DFT results

With DFT (r2SCAN), we obtain for an O atom (bonded to 1 In, 1 Ga and 1 Zn; 3.77 Å from the defect) at interstitial H (charge -1; as a hydroxyl; nearest metals Zn at 2.5 Å, In at 2.5 Å, In at 2.6 Å, Zn at 2.6 Å and In at 3.6 Å) in amorphous InGaZnO4 with a low mass density of 5.24 g cm⁻³ (remark: not checked against measurements; a learned potential made the glass; metals trap two of the electrons, and in HSE06 such forms are almost never as stable as charge +1; includes a lasting rearrangement of the glass; without the cell's charged background, about 0.2 eV higher per unit of positive charge; with the core hole its sign may differ) an initial-state O 1s binding-energy shift (relative to its element's mean in the defect-free film) of -0.26 eV and an initial-state O 1s binding-energy shift (relative to the same atom without the defect) of -0.29 eV.